First-principles data

According to DD-r²SCANH with spin-orbit coupling, monoclinic TeOBr2 (space group P21/m, monoclinic) has a theoretical VBM–CBM gap of 3.05 eV.

At the HSE06 hybrid DFT level, RbGeI3 (space group Pna21) shows a theoretical VBM–CBM gap of 1.96 eV.

At the HSE06 hybrid DFT level, cubic ordered Sr0.25Ca0.75O (space group Pm-3m, cubic) shows a theoretical VBM–CBM gap of 5.02 eV.

According to r2SCAN meta-GGA, tetragonal NbSBr (space group I-4m2, tetragonal) has a theoretical VBM–CBM gap of 0.16 eV.

At the HSE06 hybrid DFT level, CsSi3P3 (space group P2/m) shows a theoretical VBM–CBM gap of 1.83 eV.

At the HSE06 hybrid DFT level, monoclinic CsBS2 (space group C2/c, monoclinic) shows a theoretical VBM–CBM gap of 3.97 eV.

At the r²SCAN+U level, Sr7Ni5Ga2O20 (space group C2) shows a theoretical VBM–CBM gap of 1.24 eV.

At the HSE06 hybrid DFT level, zinc(II) oxide shows a theoretical VBM–CBM gap of 2.53 eV. As measured, it has a band gap of 3.37 eV (wurtzite, bulk).